Simulation summary

OH-terminated m-ZrO2(001) (7.5 bridging OH nm⁻²), surface Zr atom (bonded to 6 O, and to N of the adsorbate; 1.0 Å below the adsorbate-free surface's top heavy atom) beside the adsorbed product of the step O-H* + Ta(NtBu)(NEt2)3 → O-Ta(NtBu)(NEt2)2* + HNEt2, surface coverage 0.93 nm⁻² by r2SCAN+rVV10 (remark: the product may have lower forms) => smallest bond length d(Zr–O) 2.01 Å, longest Zr–O bond 2.47 Å, r(Zr_surf–N_ads) 2.63 Å